Simulation summary

Formula	Space group	Case	Method	Remark	Result
clean (111) surface of rhodium	-	C atom (bonded to 3 H and C; one of 2 alike) of intact adsorbed HNEt2, coverage = 1.01/nm2	r²SCAN+rVV10	-	distance from C to its nearest bonded H neighbour 1.09 Å; max. C-H bond distance 1.10 Å; length of the C–C bond 1.51 Å; z coordinate relative to the highest non-hydrogen atom of the slab without adsorbate 3.2 Å
reaction MoHCp(CO)3* → MoCp(CO)3* + H* on Mo(110) precovered with 11.4 O per nm²	-	in-plane cell area 1.75 nm²	rev-vdW-DF2	the layer has a lower arrangement that the search missed	Mo-H bond length in the transition state (breaking bond) 3.38 Å; modulus of the imaginary harmonic frequency of the transition structure on a rigid slab 386 cm-1; transition-state net Bader charge of the adsorbate -1.38 e; ZPE difference between transition state and initial state 0.00 eV
amorphous In-Zn mixed oxide with a molar In-to-Zn ratio of 1:2	-	Zn atom (bonded to 4 O; 3.12 Å from the defect) at interstitial H (charge -1; as H on metal; nearest metals Zn at 1.6 Å, In at 1.8 Å, Zn at 2.4 Å, Zn at 2.9 Å and Zn at 3.1 Å)	r²SCAN	such values missed their lab check; a learned potential made the glass; usually not the lowest form at this charge; the sign means little, as η is near 1	⁶⁷Zn C_Q 19.4 MHz; EFG asymmetry parameter η 0.90
hafnon (hafnium orthosilicate)	-	Si–F complex (SiHf–FO), minimum-energy configuration at every charge state	HSE06	not checked against measurements	Ω_rel at q = 0 2.5 Å3
bare (-111)-oriented monoclinic HfO2 surface	-	one impact of a neutral 50 eV Xe atom, normal incidence, aimed 0.1 Å from the highest Hf atom, on a line passing 1.69 Å from O at the top and 0.10 Å from Hf 0.9 Å below the top, slab at 0 K	r²SCAN molecular dynamics	not checked against measurements; one trajectory, not a mean	final count N_broken of broken slab bonds 0.00
α-quartz silicon dioxide	-	Hf–F complex (HfSi–FO), net magnetization 0 μB (q = +1), 1 μB (q = 0), metastable geometry for q = +1	HSE06	it has rearranged away from the named sites; one charge is never the lowest (negative U); the carrier changes its orbital on the way; one vibration describes it poorly; from an extrapolated curve; such barriers missed their lab check, and real ones can be far lower	Marcus activation energy for electron capture by the defect in charge state +1 0.13 eV; Marcus barrier for valence-band hole capture by the 0 charge state 0.25 eV
Ti5Si3	P63/mcm	Cl trapped at a vacancy of Si, Cl next to 9 Ti and 2 Si	r²SCAN	-	lowest of the three local vibrational mode energies of Cl (host atoms fixed) 18 meV; energy quantum of the second-highest of the three localised chlorine vibrations with the host held fixed 26 meV; highest vibrational mode energy ħω of Cl (host atoms fixed) 30 meV
ferroelectric orthorhombic (Pca2_1) Hf0.5Zr0.5O2(111) sandwiched between short-circuited Rh(111) electrodes	-	6 cation planes thick, ordered alloy, fcc Rh strained to fit the film, abrupt single-domain model, polarization counted from cubic fluorite, with 1 O removed for each outermost cation at its top interface, polarized toward the top interface	TASK on r²SCAN+rVV10 geometries	not checked against measurements	internal electric field along the film normal (positive along the polarization) -4.6 MV/cm
low-density amorphous InGaZnO4 (4.75 g/cm³)	-	O atom (bonded to 1 Ga and 3 Zn; to 1 Ga and 2 Zn without the defect; 3.57 Å from the defect) at an O vacancy with one H 4.1 Å away (charge +1; as H on metal; the missing O was bonded to 2 Ga and 1 Zn; the metals nearest to the vacant site are Zn at 2.0 Å, Ga at 2.5 Å, Ga at 3.3 Å, In at 3.6 Å and In at 3.7 Å)	r²SCAN	not checked against measurements; a learned potential made the glass; includes a lasting rearrangement of the glass; without the cell's charged background, about 0.2 eV higher per unit of positive charge; with the core hole its sign may differ	O 1s BE shift (initial state only) vs. mean O BE of the defect-free film -0.49 eV; initial-state ΔBE(O 1s) vs. the same atom without the defect -0.17 eV
AlTi2C	P6_3/mmc	vacancy-mediated Ir diffusion, substitutional on the Al site, paired with V_Al	RPBE on r²SCAN geometries	the same calculation in r2SCAN missed its lab check	activation energy of diffusion at a fixed vacancy concentration 0.57 eV
CaO (calcia)	Fm-3m	tensile loading in the [111] direction, uniaxial stress state	r²SCAN	-	elastic strain energy per atom under a tensile strain of 1% 0.8 meV atom⁻¹; elastic strain energy per atom under a tensile strain of 2.5% 5.3 meV atom⁻¹; elastic strain energy per atom under a tensile strain of 5% 21.2 meV atom⁻¹; elastic strain energy per atom under a tensile strain of 7.5% 47.9 meV atom⁻¹; elastic strain energy per atom under a tensile strain of 10% 85.4 meV atom⁻¹; elastic strain energy per atom under a tensile strain of 12.5% 133.2 meV atom⁻¹
(111) surface of germanium with one Br atop every top-layer Ge atom	-	etch step (*Ge)2GeBr2 + HCl(g) → (*Ge)GeBr2Cl + *GeH (HCl breaking the Ge-Ge back bond; once the site has reacted with 1 Br2), surface area of 1.25 nm² per cell	r²SCAN+rVV10	this method missed its lab check on barriers; a barrierless path may exist; a higher saddle may lie on the way; an adsorbed atom starts beneath the surface; includes the strain of a crowded layer; other bonds change too; the path was followed in a higher electronic state; the saddle covers only a later part of the step; the saddle covers only part of the step	reverse activation barrier, E_a,rev 0.86 eV
layered hexagonal phase of AlN containing beryllium at 4.17% and silicon at 4.17% of the cation sites, constrained to stay flat	-	stress-free, Al44Be2Si2N48 SQS supercell, one configuration	r²SCAN	not checked against measurements	energy relative to the wurtzite phase 249.6 meV per formula unit
adsorbed H atom on δ-phase Ni2Si(100) (setting b < a < c) with Ni termination and a precoverage of 13.4 Si per nm²	-	in-plane cell area 1.05 nm²	rev-vdW-DF2	this method missed its lab check on clean surfaces; the surface itself rearranges	E_form (ref. H2(g)) -0.67 eV; adsorption energy difference from the bare surface (positive if weaker) -0.40 eV
amorphous In-Zn mixed oxide with a molar In-to-Zn ratio of 1:3	-	O atom (bonded to 1 In and 3 Zn; 2.49 Å from the defect) at an O vacancy holding one H (charge -1; as H on metal; the missing O was bonded to 2 In and 2 Zn; nearest metals Zn at 1.9 Å, In at 1.9 Å, Zn at 2.1 Å, In at 2.4 Å and Zn at 2.7 Å)	r²SCAN	such values missed their lab check; a learned potential made the glass; it may ionize in a larger cell; metals trap two of the electrons, and in HSE06 such forms are almost never as stable as charge +1; the sign means little, as η is near 1	¹⁷O quadrupole coupling constant (C_Q) 1.04 MHz; EFG asymmetry parameter η 0.90
amorphous In-Ga mixed oxide with a molar In-to-Ga ratio of 1:1	-	O atom (bonded to 3 Ga; 2.38 Å from the defect) at an O vacancy with one H 3.2 Å away (charge -1; as H on metal; the missing O was bonded to 1 In and 2 Ga; the metals nearest to the vacant site are In at 1.7 Å, Ga at 1.7 Å, Ga at 2.2 Å, Ga at 2.6 Å and Ga at 3.5 Å)	LAK on r²SCAN geometries	such values missed their lab check; a learned potential made the glass; metals trap two of the electrons, and in HSE06 such forms are almost never as stable as charge +1; includes a lasting rearrangement of the glass	¹⁷O quadrupole coupling constant (C_Q) 5.40 MHz